Calculated properties

- AgMgPS4 (space group #7): r2SCAN+rVV10 volumetric mass density 3.23 g/cm^3, signed distance to the hull of all other phases (positive above) 48 meV per atom, cohesive energy (E_coh) 3.62 eV/atom
- TiPt5Si (space group #63): DFT (r2SCAN) volumetric mass density 16.61 g/cm^3, signed distance to the hull of all other phases (positive above) 222 meV per atom, cohesive energy (E_coh) 6.07 eV/atom, total density of states (TDOS) at E_F 0.35 per eV per atom
- Sr9Bi2Te6 (space group #2): r2SCAN+rVV10 volumetric mass density 4.99 g/cm^3, signed distance to the hull of all other phases (positive above) 41 meV per atom, cohesive energy (E_coh) 3.95 eV/atom
- Mg6SbPN2 (space group #225): DFT (r2SCAN) volumetric mass density 3.53 g/cm^3, signed distance to the hull of all other phases (positive above) 25 meV per atom, cohesive energy (E_coh) 3.38 eV/atom
- Ce2Gd4NiO12 (space group P-1): DFT (r2SCAN) volumetric mass density 7.42 g/cm^3, signed distance to the hull of all other phases (positive above) 58 meV per atom, cohesive energy (E_coh) 6.54 eV/atom
- CsSc22C17 (space group #2): DFT (r2SCAN) volumetric mass density 3.52 g/cm^3, signed distance to the hull of all other phases (positive above) 100 meV per atom, cohesive energy (E_coh) 5.99 eV/atom, total density of states (TDOS) at E_F 0.32 per eV per atom
- Sr2BN2Br (space group #166): DFT (r2SCAN) volumetric mass density 3.74 g/cm^3, signed distance to the hull of all other phases (positive above) -43 meV per atom, cohesive energy (E_coh) 5.06 eV/atom [lab value: Sr2BN2Br (trigonal): density = 3.77 g/cm³ (X-ray density)]
- Tl4Ti3S14 (space group #15): r2SCAN+rVV10 volumetric mass density 4.84 g/cm^3, signed distance to the hull of all other phases (positive above) -13 meV per atom, cohesive energy (E_coh) 4.01 eV/atom
- FeRh2Pd (space group #123): DFT (r2SCAN) volumetric mass density 11.10 g/cm^3, cohesive energy (E_coh) 4.99 eV/atom, total density of states (TDOS) at E_F 0.735 per eV per atom
- Zr26Pd27Sn25 (space group R3): DFT (r2SCAN) volumetric mass density 8.18 g/cm^3, signed distance to the hull of all other phases (positive above) 33 meV per atom, cohesive energy (E_coh) 5.19 eV/atom, total density of states (TDOS) at E_F 0.18 per eV per atom
- Cr4O5F2 (space group P1): r2SCAN+U+rVV10 volumetric mass density 4.82 g/cm^3, signed distance to the hull of all other phases (positive above) 36 meV per atom
- Na5Au3Hf4O12 (space group #63): DFT (r2SCAN) volumetric mass density 8.28 g/cm^3, signed distance to the hull of all other phases (positive above) 41 meV per atom, cohesive energy (E_coh) 5.62 eV/atom
- BaCN2 (space group R3c): DFT (r2SCAN) volumetric mass density 3.71 g/cm^3, signed distance to the hull of all other phases (positive above) 50 meV per atom, cohesive energy (E_coh) 5.69 eV/atom [lab value: BaCN2 (orthorhombic, Pn21a or Pnma): density = 3.11 g/cm³ (single crystal, X-ray density, X-ray diffraction)]
- KSbS3 (space group #4): DFT (r2SCAN) volumetric mass density 2.93 g/cm^3, signed distance to the hull of all other phases (positive above) 56 meV per atom, cohesive energy (E_coh) 3.09 eV/atom
- SnNb8O21 (space group P2/c): DFT (r2SCAN) volumetric mass density 5.37 g/cm^3, signed distance to the hull of all other phases (positive above) 0 meV per atom, cohesive energy (E_coh) 6.61 eV/atom
- NbCo4In (space group #216): DFT (r2SCAN) volumetric mass density 9.23 g/cm^3, cohesive energy (E_coh) 4.63 eV/atom, total density of states (TDOS) at E_F 0.955 per eV per atom
- zinc-blende CdTe (space group F-43m): r2SCAN+rVV10 volumetric mass density 5.75 g/cm^3, cohesive energy (E_coh) 2.43 eV/atom [lab value: density = 5.86 g/cm³ (300 K), cohesive energy = 96 kcal/mol (four-coordinate structure)]
- Ta2Nb4AuIn (space group #51): DFT (r2SCAN) volumetric mass density 11.78 g/cm^3, signed distance to the hull of all other phases (positive above) 86 meV per atom, cohesive energy (E_coh) 5.96 eV/atom, total density of states (TDOS) at E_F 0.72 per eV per atom
- TaBN (space group #164): r2SCAN+D4 volumetric mass density 10.01 g/cm^3, signed distance to the hull of all other phases (positive above) 561 meV per atom, total density of states (TDOS) at E_F 0.34 per eV per atom
- barium molybdate(VI) (space group #62): r2SCAN+U volumetric mass density 4.81 g/cm^3, signed distance to the hull of all other phases (positive above) 44 meV per atom [lab value: BaMoO4 (I41/a): density = 4.975 g/cm³ (298 K)]
- Mn2SnO6 (space group #60): DFT (r2SCAN) volumetric mass density 6.04 g/cm^3, signed distance to the hull of all other phases (positive above) 43 meV per atom, cohesive energy (E_coh) 4.89 eV/atom
- LaZr35 (space group P-6m2): DFT (r2SCAN) volumetric mass density 6.57 g/cm^3, signed distance to the hull of all other phases (positive above) 21 meV per atom, cohesive energy (E_coh) 5.62 eV/atom, total density of states (TDOS) at E_F 0.84 per eV per atom
- K2Ca3Pt9P7 (space group #174): r2SCAN+rVV10 volumetric mass density 10.04 g/cm^3, cohesive energy (E_coh) 4.96 eV/atom, total density of states (TDOS) at E_F 0.463 per eV per atom
- BiTe3 (space group Cmcm): r2SCAN+D4 volumetric mass density 7.81 g/cm^3, signed distance to the hull of all other phases (positive above) 139 meV per atom, total density of states (TDOS) at E_F 0.36 per eV per atom